## Sc12GaAl3 [P4/mmm], neutral Sc interstitial (Sc_i), 32-atom host supercell, chemical potentials taken from the elemental phases
DFT-PBEsol results
formation enthalpy: 3.34 eV

## InGa3P3As [Cm], neutral P-on-Ga antisite (P_Ga) (site 1 of 4), 32-atom host supercell, chemical potentials taken from the elemental phases
hybrid DFT (HSE06) results
remark: doubtful: it includes the strain energy of another functional's geometry
formation enthalpy: 3.11 eV

## ZrPtAl [P-62c], neutral Xe in an interstitial position (Xe_i), 36-atom host supercell, chemical potentials taken from the elemental phases
hybrid DFT (HSE06) results
remark: doubtful: it includes the strain energy of another functional's geometry
formation enthalpy: 10.78 eV

## Sn3Ge5 [P-4m2], neutral Ge vacancy (next to 4 Ge), 32-atom cell, Sn-rich
hybrid DFT (HSE06) results
remark: doubtful: it includes the strain energy of another functional's geometry
formation enthalpy: 2.97 eV

## Ir2Cu3Al5 [C2/m], neutral Al-on-Ir antisite, 30-atom cell, from the pure elements
DFT (LDA) results
remark: doubtful: it includes the strain energy of another functional's geometry
formation enthalpy: 1.55 eV

## EuCd2Sb2 [P-3m1], neutral Cd-on-Eu antisite (Cd_Eu), 30-atom host supercell, chemical potentials taken from the elemental phases
SevenNet-l3i5 (machine-learned potential) results
formation enthalpy: 2.37 eV

## PtNi2B [Cmcm], neutral O in an interstitial position (O_i), 24-atom host supercell, chemical potentials taken from the elemental phases
r2SCAN+rVV10 results
formation enthalpy: 0.54 eV

## Sn4S7Te [Pm], neutral S-on-Sn antisite (site 1 of 4), 24-atom cell, from the pure elements
PET-OMAD-S (machine-learned potential) results
remark: doubtful: it includes the strain energy of another functional's geometry
formation enthalpy: 2.39 eV